First-principles data

| formula | space group | system | observed | method | remark | result |
|---|---|---|---|---|---|---|
| Ir2B | No. 11 | - | - | r²SCAN, intrinsic part, bands filled at 300 K | - | r2SCAN spin Hall conductivity with spin polarization parallel to the spin current 90 ħ/e S/cm; spin Hall conductivity (r2SCAN) -1 ħ/e S/cm |
| Cs2CuNbTe4 | No. 70 | - | - | HSE06 | - | calculated band-gap energy 1.4 eV |
| Gd2CoIrB4 | Pmn21 | - | - | r²SCAN+rVV10 | - | enthalpy of formation -0.6 eV/atom |
| TmAgGeTe3 | No. 156 | - | - | r²SCAN+rVV10 | - | ρ 7.29 g/cm³; ΔE vs. competing phases 63 meV per atom |
| CoNi2Be3 | No. 164 | (11-20) slab, spin polarisation off | - | r2SCAN | - | surface formation energy 2.9 J m⁻² |
| Hg3SeS2 | P42/mnm | - | - | r²SCAN+rVV10 | - | volume 28 Å³/atom |
| Cs3Al3OSe4S | No. 14 | - | - | r2SCAN | - | largest eigenvalue of κ_lat (r2SCAN, phonon BTE, T = 300 K) 0.56 W/m-K |
| Al2Ti3Si2O13 | No. 149 | (11-20) slab | - | r2SCAN | - | ionization potential (IP) 8.3 eV |
| Sc7As4Te3 | R-3m | - | - | PBEsol | - | volume 22 Å³/atom |
| Li4Al2Ti5Nb4O25 | No. 36 | - | - | r2SCAN | - | magnetization M 0.0 Bohr magnetons per atom |
| In2Al2SnTe4 | No. 5 | - | - | r²SCAN+rVV10 | - | ρ 5.03 g/cm³; ΔE vs. competing phases 17 meV per atom; cohesion energy 3.30 eV/atom |
| příbramite (CuSbSe2) | - | - | band gap 1.09 eV (approximate value) | r²SCAN+rVV10 | - | calculated band-gap energy 0.5 eV |
| calcite-type ScBO3 | R-3c | - | linear thermal expansion coefficient 1.24 10⁻⁶/K (calcite type, in the basal plane, 298 K) | r2SCAN | - | mean linear thermal expansion coefficient at 300 K within the full quasi-harmonic approximation (r2SCAN) 5.1 ×10⁻⁶ K⁻¹; absolute ratio of negative- to positive-Grüneisen mode contributions to thermal expansion at 300 K, calculated with r²SCAN 4 % |
| CuGaSi2As4 | No. 82 | (213) slab | - | r²SCAN+rVV10 | perhaps lowered by a distortion | surface formation energy 1.0 J m⁻² |
| LiSn4 | No. 187 | - | - | r2SCAN | - | rigidity modulus 16 GPa; Young's modulus E 43 GPa |
| Hf3CoIr2Bi3 | No. 44 | - | - | r2SCAN | with spin-orbit coupling | ΔE vs. competing phases 47 meV per atom |